Computed values

With harmonic transition-state theory on rev-vdW-DF2, we obtain for AlClI₂* → AlClI* + I* on the Al-terminated Al₃Ti(110) surface (remark: this method missed its lab check on barriers) a lg(k_fwd/s⁻¹) at 200 °C of 11.9, a lg(k_fwd/s⁻¹) at 300 °C of 12.0, a lg(k_fwd/s⁻¹) at 400 °C of 12.1, a log10 kb (s⁻¹ per site, unit coverages) at 300 °C of 11.9 and a log10 of the reactive sticking probability at 300 °C of 0.0.

Calculations on SiCl₂I* → SiCl₂* + I* on the Si-terminated CoSi₂(111) surface with harmonic transition-state theory on r²SCAN+rVV10//rev-vdW-DF2 (remark: the same calculation in rev-vdW-DF2 missed its lab check on barriers) yield a lg(k_fwd/s⁻¹) at 200 °C of 13.0, a lg(k_fwd/s⁻¹) at 300 °C of 12.9, a lg(k_fwd/s⁻¹) at 400 °C of 12.8 and a log10 kb (s⁻¹ per site, unit coverages) at 300 °C of 7.4.